Simulation summary

[r2SCAN+rVV10] SrThP2S8 (P42/mbc): band gap pressure coefficient = 14.0 meV/GPa, calculated band gap volume deformation potential = -0.47 eV, calculated V(∂Eg^dir/∂V) = -0.61 eV, bulk modulus −V(∂P/∂V) = 33.5 GPa
[r2SCAN+rVV10] RbNdTe4 (P4/nbm): number of 4p electrons per rubidium atom in filled states = 6.0, occupied Rb 4p band center relative to the valence band maximum = -11.79 eV, number of 5d electrons per neodymium atom in filled states = 2.0, number of 5s electrons per tellurium atom in filled states = 1.8, occupied Te 5s band center relative to the valence band maximum = -11.31 eV, number of 5p electrons per tellurium atom in filled states = 4.4